DFT (r2SCAN) gives W_Co substitution at the Σ11 (113)[1$\bar{1}$0] STGB in CaF2-type CoSi$_2$ (solute coverage of 1.07 nm⁻²) a nearest-neighbor W-Si distance (shortest) of 2.48 angstrom, a nearest-neighbor W-Co distance (shortest) of 2.76 angstrom and an expansion normal to the boundary relative to the clean boundary of 0.07 angstrom.
DFT (r2SCAN) predicts that WSi2 [I4/mmm] (C11b structure, in tension along [101], other stresses relaxed) (remark: past the first instability in r2SCAN) has a shortest W–Si bond length at peak stress among bonds present in the unstrained crystal of 2.58 angstrom, a longest W-Si distance at maximum stress among pairs that are neighbours in the undeformed lattice of 3.03 angstrom, a shortest Si–Si bond length at peak stress among bonds present in the unstrained crystal of 2.64 angstrom and a maximum Si-Si distance at maximum stress among pairs that are neighbors at zero strain of 2.93 angstrom.
DFT (r2SCAN) gives substitutional W (Si site) at the (110) twin boundary of NiSi in the MnP structure (solute coverage of 1.47 nm⁻²) a nearest-neighbor W-Si distance (shortest) of 2.41 angstrom, a nearest-neighbor W-Ni distance (shortest) of 2.45 angstrom, a Bader charge on the tungsten solute of 0.64 e and an expansion normal to the boundary relative to the clean boundary of 0.06 angstrom.